compound  symmetry  system  method  result
W$_2$GaC  P6$_3$/mmc  using the Cr$_2$GaC cell parameters  SCAN  electronic density of states near the Fermi level (within about 0.2 eV) 0.416 states/eV per atom
Ti$_2$Ta$_2$Nb$_2$C$_3$  C2/m  +1.5% [100] uniaxial strain, lateral dimensions fixed  TASK  electronic density of states near the Fermi level (within about 0.2 eV) 0.470 states/eV per atom
CdIn$_8$  I4/mmm  under an applied pressure of 2 GPa  SCAN+rVV10  electronic density of states near the Fermi level (within about 0.2 eV) 0.379 states/eV per atom
FeRh$_3$Ni$_3$  I4mm  -  DFT (LDA)  electronic density of states near the Fermi level (within about 0.2 eV) 1.584 states/eV per atom; spin polarisation in the vicinity of the Fermi level -7.19 %; highest spin magnetic moment among all atomic sites 2.241 Bohr magnetons
VCrGaC  P$\bar{3}$m1  -  HISS  electronic density of states near the Fermi level (within about 0.2 eV) 0.242 states/eV per atom
YSi$_2$  Cmcm  -  SCAN  electronic density of states near the Fermi level (within about 0.2 eV) 0.434 states/eV per atom
Nb$_3$Sb$_2$  R$\bar{3}$m  -  DFT-PBEsol  electronic density of states near the Fermi level (within about 0.2 eV) 0.690 states/eV per atom
WNi$_7$  P$\bar{6}$m2  -  MS-B86bl  electronic density of states near the Fermi level (within about 0.2 eV) 0.972 states/eV per atom